DFT results

Within HSE06, of the electrons alone, at long wavelengths, Hg2WO8Te2 (space group #15) is found to have a birefringence of 0.318 and a refr. index of 1.831. Within HSE06, of the electrons alone, at long wavelengths, Mo2AlRbO8 (space group #164) is found to have a birefringence of 0.030 and a refr. index of 1.642. Within r2SCAN, of the electrons alone, at long wavelengths, RbB2F7 (space group C2) is found to have a birefringence of 0.013 and a refr. index of 1.345. InLiTe2 (space group #23) was studied in r2SCAN, of the electrons alone, at long wavelengths, where its birefringence equals 0.383 and its refr. index equals 2.715. InPb2LiS4 (space group #12) was studied in r2SCAN, of the electrons alone, at long wavelengths, where its birefringence equals 0.240 and its refr. index equals 3.007. LiSrLaCl6 (space group P3) was studied in r2SCAN, of the electrons alone, at long wavelengths, where its birefringence equals 0.030 and its refr. index equals 1.835. Within r2SCAN, of the electrons alone, at long wavelengths, 3R beta-CuSCN is found to have a birefringence of 0.573 and a refr. index of 2.163. cotunnite-type PbBr2 (space group #62) was studied in r2SCAN, of the electrons alone, at long wavelengths, where its birefringence equals 0.104 and its refr. index equals 2.358. Experimentally, it has a refractive index of 2.53 (white light). As3PS6 (space group #1) was studied in r2SCAN, of the electrons alone, where its birefringence equals 0.660 and its refr. index equals 2.507. Within r2SCAN, of the electrons alone, at long wavelengths, K2TiO2F2 (space group Fmm2) is found to have a birefringence of 0.382 and a refr. index of 1.791. LuOAt (space group C2/m) was studied in r2SCAN, of the electrons alone, where its birefringence equals 0.184 and its refr. index equals 2.159. CuEr3SiS7 (space group #173) was studied in r2SCAN, of the electrons alone, at long wavelengths, where its birefringence equals 0.056 and its refr. index equals 2.642. Within r2SCAN, of the electrons alone, at long wavelengths, BeLiPO4 (space group #33) is found to have a birefringence of 0.017 and a refr. index of 1.580. Within r2SCAN, of the electrons alone, at long wavelengths, GaYS2 (space group #166) is found to have a birefringence of 0.141 and a refr. index of 2.747. LaLiO2 (space group #129) was studied in r2SCAN, of the electrons alone, where its birefringence equals 0.021 and its refr. index equals 2.095. PbCl2 (space group Fm-3m) was studied in r2SCAN, of the electrons alone, at long wavelengths, where its birefringence equals 0.000 and its refr. index equals 2.071. When PbCl2 (Pnma) is measured, the refractive index is 2.217 (293 K). Within r2SCAN, of the electrons alone, at long wavelengths, Na2ZnTe2 (space group Ibam) is found to have a birefringence of 0.192 and a refr. index of 2.350. Within r2SCAN, of the electrons alone, at long wavelengths, Zn2P2Se6 (space group #12) is found to have a birefringence of 0.744 and a refr. index of 2.750. Within r2SCAN, of the electrons alone, at long wavelengths, Na2BF5 (space group #141) is found to have a birefringence of 0.009 and a refr. index of 1.302. Within r2SCAN, of the electrons alone, at long wavelengths, Ac2AsO4(N3) (space group P-1) is found to have a birefringence of 0.160 and a refr. index of 1.813. Within r2SCAN, of the electrons alone, at long wavelengths, Hg2GeSe4 (space group I-4) is found to have a birefringence of 0.113 and a refr. index of 3.071. LiICl4 (space group #85) was studied in r2SCAN, of the electrons alone, where its birefringence equals 0.522 and its refr. index equals 1.924. Within r2SCAN, of the electrons alone, beta-ZnC2O4 is found to have a birefringence of 0.221 and a refr. index of 1.744. PbIBr (space group #62) was studied in r2SCAN, of the electrons alone, at long wavelengths, where its birefringence equals 0.207 and its refr. index equals 2.540. Hg3Te2Br2 (space group #199) was studied in r2SCAN, of the electrons alone, where its birefringence equals 0.000 and its refr. index equals 2.609. NaZrHO2 (space group P4mm) was studied in r2SCAN, of the electrons alone, at long wavelengths, where its birefringence equals 0.102 and its refr. index equals 2.041. Within r2SCAN, of the electrons alone, at long wavelengths, CaGeP2S6 (space group #4) is found to have a birefringence of 0.211 and a refr. index of 2.484. Within r2SCAN, of the electrons alone, at long wavelengths, Al2TaO8P (space group #17) is found to have a birefringence of 0.014 and a refr. index of 1.529. Within HSE06, of the electrons alone, at long wavelengths, Mg2GeO4 (space group #62) is found to have a birefringence of 0.069 and a refr. index of 1.707. Experimentally, it has a refractive index of 1.763 (orthorhombic, at 589 nm, greatest principal value). Cd2MgP2 (space group #164) was studied in r2SCAN, of the electrons alone, at long wavelengths, where its birefringence equals 0.176 and its refr. index equals 3.443. Within r2SCAN, of the electrons alone, LuKS2 (space group #166) is found to have a birefringence of 0.257 and a refr. index of 2.138. Within r2SCAN, of the electrons alone, BiBa2BrCl6 (space group #71) is found to have a birefringence of 0.081 and a refr. index of 2.038.